Computed values

Y3PbC (Pm-3m) (-1.6% biaxial strain in the (110) plane) was studied in DFT (PBEsol), where its mean density of states in a window of roughly ±0.2 eV centred on E<sub>F</sub> equals 0.430 states/eV per atom, its energy relative to the unstrained structure equals 7.226 meV/atom and its mean in-plane stress (negative in compression) equals -3.188 GPa.
TaNb3As2P2 (C2) (+4.5% biaxial strain in the (001) plane) was studied in r2SCAN meta-GGA, where its mean density of states in a window of roughly ±0.2 eV centred on E<sub>F</sub> equals 0.178 states/eV per atom, its energy relative to the unstrained structure equals 76.66 meV/atom and its mean in-plane stress (negative in compression) equals 15.00 GPa.
Zr<sub>2</sub>Si<sub>3</sub>C<sub>2</sub>Ge<sub>3</sub> (R3m) was studied in r2SCAN meta-GGA, where its mean density of states in a window of roughly ±0.2 eV centred on E<sub>F</sub> equals 0.510 states/eV per atom.
Within DFT (PBEsol), NbV<sub>2</sub>P (Cmcm) is found to have a mean density of states in a window of roughly ±0.2 eV centred on E<sub>F</sub> of 0.621 states/eV per atom.
ScNbCoSi<sub>2</sub> (C2/m) was studied in DFT (PBEsol), where its mean density of states in a window of roughly ±0.2 eV centred on E<sub>F</sub> equals 0.716 states/eV per atom.
MgSc<sub>3</sub>Rh<sub>3</sub>Zn<sub>2</sub> (Amm2) was studied in DFT (PBEsol), where its mean density of states in a window of roughly ±0.2 eV centred on E<sub>F</sub> equals 0.638 states/eV per atom.
KCu<sub>4</sub>S<sub>3</sub> (P4/mmm) was studied in HSE03, where its mean density of states in a window of roughly ±0.2 eV centred on E<sub>F</sub> equals 0.398 states/eV per atom.
Within rVV10, Re1 S6 V2 (Cm) (under uniaxial strain of -1.5% in the [010] direction) is found to have a mean density of states in a window of roughly ±0.2 eV centred on E<sub>F</sub> of 0.467 states/eV per atom, an energy relative to the unstrained structure of 2.321 meV/atom and a uniaxial stress σ (positive in tension) of -2.795 GPa.
Within r2SCAN meta-GGA, RuIrNi<sub>3</sub>Al<sub>5</sub> (P4mm) ((001) in-plane biaxial strain of +2%) is found to have a mean density of states in a window of roughly ±0.2 eV centred on E<sub>F</sub> of 0.346 states/eV per atom and a mean in-plane stress (negative in compression) of 4.285 GPa.
Within revTPSS, Ru<sub>2</sub>NiAl<sub>2</sub> (I4mm) is found to have a mean density of states in a window of roughly ±0.2 eV centred on E<sub>F</sub> of 1.063 states/eV per atom.
Ti<sub>3</sub>InO (Cmcm) was studied in mBEEF, where its mean density of states in a window of roughly ±0.2 eV centred on E<sub>F</sub> equals 0.580 states/eV per atom.
Ti3IrPd2Ge2Si (Amm2) was studied in DFT-LDA, where its mean density of states in a window of roughly ±0.2 eV centred on E<sub>F</sub> equals 0.744 states/eV per atom.